DFT (r2SCAN) gives the (100) surface of RhFe$_5$ (C2/m) (thickness t = 4.3 Å) a magnetic moment of 2.7 μB/atom. DFT (r2SCAN) gives the (100) surface of TiCo2Al (Imm2) (6.2 Å film) a magnetic moment of 0.4 μB/atom. r2SCAN+rVV10 gives the (101) surface of IrFe$_5$ (P4/mmm) (thickness t = 10.7 Å) a magnetic moment of 2.6 μB/atom. DFT (PBEsol) predicts that the (010) surface of GdSi (gadolinium monosilicide) (Pnma) (thickness t = 7.7 Å) has a magnetic moment of 3.7 μB/atom.